Calculated properties

At the HSE06-D3(BJ)//r²SCAN+rVV10 level, the etch step (*O)3Si(OH) + HF(g) + HF(g) → (*O)2SiF(OH) + *OH + HF(g) (HF breaking the Si-O back bond, with a second HF as the proton's relay) on amorphous SiO$_{2}$ with a surface OH concentration of 4.1 × 10¹⁴ cm⁻² (initial d(Si–O) = 1.60, 1.63, 1.64, 1.64 Å at one Si site, 1.45 nm² supercell) (remark: r2SCAN+rVV10 missed its lab check on barriers; one patch of a glass that a learned potential made; one site of one small amorphous model; the surface is metastable, as it has a lower form) shows an activation barrier (from the adsorbed state) of 1.07 eV, a transition-state energy (relative to the separated reactants) of 0.16 eV and a reverse barrier (from the adsorbed products) of 1.34 eV.

At the HSE06-D3(BJ)//r²SCAN+rVV10 level, the reaction CH2CH(CH3)2* → H* + CH2C(CH3)2(g) (β-hydride elimination; the group's β H atom goes to a surface Si atom that is two bonds from its site) at the two atoms of one dimer (Si-CH2CH(CH3)2 and Si-H) on otherwise bare Si(001)-(2×1) (periodic surface cell, 2.36 nm²) (remark: not checked against measurements; a state with two lone dangling bonds may have a lower, spin-polarized form) shows an activation barrier of 1.46 eV, a reverse barrier (from the adsorbed products) of 0.52 eV and an overall barrier (largest rise from any state to a later one, desorption included) of 1.91 eV.